Simulation summary

With PBEsol (partly with r2SCAN force constants) + T-matrix and Boltzmann transport, we obtain for Sn on C's site in 4H-SiC in P63mc (4H polytype, hexagonal (h) C site, charge +2, no free-carrier scattering, averaged over directions) (remark: the same calculation in r2SCAN missed its lab check on dopants that give free carriers; the defect's scattering is probably a little low; rough, as it's largely extrapolated to long waves; rough, as its electronic state depends on the k-points; the force constants are rough; sensitive to a small gap between the defect's levels) a k_L (300 K, defect conc. 1e21 cm⁻³) of 29.5 W m⁻¹ K⁻¹.